First-principles data

We ran r2SCAN + Kubo-Greenwood on PBEsol geometries on randomly placed interstitial N atoms in Mo in Im-3m (6.0 per 100 lattice sites, atoms at rest, averaged over directions) (remark: not checked against measurements) and found that its residual electrical resistivity is 35.9 μΩ-cm and its residual electrical resistivity normalized by defect concentration is 6.0 μΩ cm per % of sites.

When randomly placed Si atoms on Ta sites in TaN in P-6m2 (5.9 per 100 lattice sites, or 12% of the Ta sites, atoms at rest, averaged over directions) is calculated with r2SCAN + Kubo-Greenwood on PBEsol geometries (remark: not checked against measurements; over 15% unsure, as the sampled cells differ; the cells have too few levels near the Fermi level for a sure extrapolation; unreliable and perhaps mostly an artifact, as the method gives even the perfect crystal a sizable resistivity; the host has few or slow carriers, so it may be off severalfold), the residual electrical resistivity is 675 μΩ-cm and the residual electrical resistivity normalized by defect concentration is 110 μΩ cm per % of sites.

We ran r2SCAN + Kubo-Greenwood on PBEsol geometries on H atoms randomly occupying interstitial sites in hexagonal cobalt in P6_3/mmc, #194 (concentration of 3.1 per 100 lattice sites, magnetic moments initialized parallel, no lattice vibrations, isotropic average, spin-up and spin-down channels conducting in parallel) (remark: not checked against measurements; the extrapolation to zero broadening is over 20% unsure; may be somewhat high, as the method gives the perfect crystal a resistivity too; spin mixing could raise it; functionals differ widely on it; this functional tends to overestimate metals' moments) and found that its residual electrical resistivity is 5.4 μΩ-cm and its residual electrical resistivity normalized by defect concentration is 1.7 μΩ cm per % of sites.

We ran PBEsol + Kubo-Greenwood on randomly distributed Ta_Si substitutional defects in tetragonal ditantalum silicide in I4/mcm, #140 (c = 6.2/100 per lattice site, or 19% relative to Si sites only, static ions, directional average) (remark: not checked against measurements; spin-orbit coupling, which is left out, would probably raise it; many defects may have changed form on relaxing) and found that its residual electrical resistivity is 129 μΩ-cm and its residual electrical resistivity normalized by defect concentration is 21 μΩ cm per % of sites.

When randomly distributed Ge_Si substitutional defects in cubic nickel disilicide in Fm-3m, #225 (c = 5.8/100 per lattice site, or 9% relative to Si sites only, static ions, directional average) is calculated with PBEsol + Kubo-Greenwood (remark: not checked against measurements; the extrapolation to zero broadening is over 20% unsure), the residual electrical resistivity is 6.6 μΩ-cm and the residual electrical resistivity normalized by defect concentration is 1.1 μΩ cm per % of sites.

When O atoms randomly occupying interstitial sites in hexagonal titanium in P6_3/mmc, #194 (defect-to-lattice-site ratio 6.2:100, frozen ions, orientationally averaged) is calculated with r2SCAN + Kubo-Greenwood on PBEsol geometries (remark: not checked against measurements; the extrapolation to zero broadening is over 20% unsure), the residual electrical resistivity is 57.5 μΩ-cm and the residual electrical resistivity normalized by defect concentration is 9.2 μΩ cm per % of sites.

We ran PBEsol + Kubo-Greenwood on random vacancies on the Si sublattice of orthorhombic rhodium silicide in Pnma, #62 (c = 3.0/100 per lattice site, or 6% relative to Si sites only, static ions, directional average) (remark: not checked against measurements; may be somewhat high, as the method gives the perfect crystal a resistivity too; the host has few or slow carriers, so it may be off severalfold) and found that its residual electrical resistivity is 155 μΩ-cm and its residual electrical resistivity normalized by defect concentration is 52 μΩ cm per % of sites.

We ran r2SCAN + Kubo-Greenwood on PBEsol geometries on random vacancies on the C sublattice of cubic titanium monocarbide in Fm-3m, #225 (c = 12.0/100 per lattice site, or 24% relative to C sites only, static ions, directional average) (remark: not checked against measurements) and found that its residual electrical resistivity is 210 μΩ-cm and its residual electrical resistivity normalized by defect concentration is 17 μΩ cm per % of sites.

When O atoms randomly occupying interstitial sites in orthorhombic titanium monosilicide in Pnma, #62 (defect-to-lattice-site ratio 3.1:100, frozen ions, orientationally averaged) is calculated with LDA + Kubo-Greenwood on PBEsol geometries (remark: not checked against measurements; may be somewhat high, as the method gives the perfect crystal a resistivity too; the host has few or slow carriers, so it may be off severalfold), the residual electrical resistivity is 128 μΩ-cm and the residual electrical resistivity normalized by defect concentration is 41 μΩ cm per % of sites.

When randomly distributed Ti_Si substitutional defects in orthorhombic titanium disilicide in Cmcm, #63 (c = 6.1/100 per lattice site, or 9% relative to Si sites only, static ions, directional average) is calculated with LDA + Kubo-Greenwood on PBEsol geometries (remark: not checked against measurements), the residual electrical resistivity is 185 μΩ-cm and the residual electrical resistivity normalized by defect concentration is 31 μΩ cm per % of sites.

When randomly placed interstitial N atoms in IrAl in Pm-3m (2.8 per 100 lattice sites, begun on the site that a DFT search chose, atoms at rest, averaged over directions) is calculated with PBEsol + Kubo-Greenwood (remark: not checked against measurements; over 15% unsure, as the sampled cells differ; the extrapolation to zero broadening is over 20% unsure; spin-orbit coupling, which is left out, would probably raise it; the interstitials may not be on their most stable site; another site could change it twofold or more; many interstitials left their starting site), the residual electrical resistivity is 60.4 μΩ-cm and the residual electrical resistivity normalized by defect concentration is 21 μΩ cm per % of sites.

When anti-site disordering in tetragonal tungsten disilicide in I4/mmm, #139 (long-range order parameter S = 0.76, with 1 fully ordered and 0 fully disordered, static lattice, directionally averaged) is calculated with r2SCAN + Kubo-Greenwood on PBEsol geometries (remark: not checked against measurements; the true value may be far higher, owing to localization; the host has few or slow carriers, so it may be off severalfold; spin-orbit coupling, which is left out, would probably raise it), the residual electrical resistivity is 325 μΩ-cm.

We ran r2SCAN + Kubo-Greenwood on PBEsol geometries on anti-site disordering in hexagonal niobium disilicide in P6_222, #180 (long-range order parameter S = 0.90, with 1 fully ordered and 0 fully disordered, static lattice, directionally averaged) (remark: not checked against measurements) and found that its residual electrical resistivity is 153 μΩ-cm.

We ran r2SCAN + Kubo-Greenwood on PBEsol geometries on randomly distributed O_C substitutional defects in cubic tantalum monocarbide in Fm-3m, #225 (c = 2.9/100 per lattice site, or 6% relative to C sites only, static ions, directional average) (remark: not checked against measurements) and found that its residual electrical resistivity is 30.7 μΩ-cm and its residual electrical resistivity normalized by defect concentration is 11 μΩ cm per % of sites.

We ran LDA + Kubo-Greenwood on PBEsol geometries on the amorphous phase of W5Si3 (prepared by melt quenching, static atoms) (remark: the same calculation in r2SCAN missed its lab check on glasses; a learned potential made the glass) and found that its residual electrical resistivity is 164 μΩ-cm.

We ran r2SCAN + Kubo-Greenwood on PBEsol geometries on anti-site disordering in orthorhombic Rh2Si in Pnma, #62 (long-range order parameter S = 0.74, with 1 fully ordered and 0 fully disordered, static lattice, directionally averaged) (remark: not checked against measurements; the perfect host distorts too) and found that its residual electrical resistivity is 147 μΩ-cm.

We ran r2SCAN + Kubo-Greenwood on PBEsol geometries on O atoms randomly occupying interstitial sites in trigonal Ni2Al3 in P-3m1, #164 (12.0 per 100 host sites, initial site from a DFT search, static lattice, directionally averaged) (remark: not checked against measurements; the interstitials may not be on their most stable site; another site could change it twofold or more; many interstitials left their starting site; not fully relaxed) and found that its residual electrical resistivity is 141 μΩ-cm and its residual electrical resistivity normalized by defect concentration is 12 μΩ cm per % of sites.

We ran r2SCAN + Kubo-Greenwood on PBEsol geometries on anti-site disordering in cubic rhodium aluminide in Pm-3m, #221 (long-range order parameter S = 0.75, with 1 fully ordered and 0 fully disordered, static lattice, directionally averaged) (remark: not checked against measurements) and found that its residual electrical resistivity is 190 μΩ-cm.

We ran LDA + Kubo-Greenwood on PBEsol geometries on the amorphous phase of IrSi (prepared by melt quenching, static atoms) (remark: the same calculation in r2SCAN missed its lab check on glasses; the true value may be far higher, owing to localization; a learned potential made the glass) and found that its residual electrical resistivity is 370 μΩ-cm.

We ran LDA + Kubo-Greenwood on PBEsol geometries on the amorphous phase of Co20Al80 (prepared by melt quenching, static atoms) (remark: the same calculation in r2SCAN missed its lab check on glasses; a learned potential made the glass) and found that its residual electrical resistivity is 127 μΩ-cm.

We ran r2SCAN + Kubo-Greenwood on PBEsol geometries on randomly distributed Si_Pt substitutional defects in orthorhombic platinum silicide in Pnma, #62 (c = 12.0/100 per lattice site, or 24% relative to Pt sites only, static ions, directional average) (remark: not checked against measurements; the perfect host distorts too; part may come from the host's own distortion; the lattice partly rebuilt itself on relaxing; a cell changed shape, which a film might not allow; not fully relaxed) and found that its residual electrical resistivity is 217 μΩ-cm and its residual electrical resistivity normalized by defect concentration is 18 μΩ cm per % of sites.

When random vacancies on the Zr sublattice of orthorhombic zirconium disilicide in Cmcm, #63 (c = 5.9/100 per lattice site, or 18% relative to Zr sites only, static ions, directional average) is calculated with LDA + Kubo-Greenwood on PBEsol geometries (remark: not checked against measurements), the residual electrical resistivity is 147 μΩ-cm and the residual electrical resistivity normalized by defect concentration is 25 μΩ cm per % of sites.

When random vacancies on the Al sublattice of cubic Mo3Al in Pm-3n, #223 (c = 3.1/100 per lattice site, or 12% relative to Al sites only, static ions, directional average) is calculated with PBEsol + Kubo-Greenwood (remark: not checked against measurements; the extrapolation to zero broadening is over 20% unsure; may be somewhat high, as the method gives the perfect crystal a resistivity too), the residual electrical resistivity is 23.0 μΩ-cm and the residual electrical resistivity normalized by defect concentration is 7.4 μΩ cm per % of sites.

We ran LDA + Kubo-Greenwood on PBEsol geometries on randomly placed interstitial N atoms in Al3Sc in Pm-3m (12.0 per 100 lattice sites, atoms at rest, averaged over directions) (remark: not checked against measurements) and found that its residual electrical resistivity is 102 μΩ-cm and its residual electrical resistivity normalized by defect concentration is 8.5 μΩ cm per % of sites.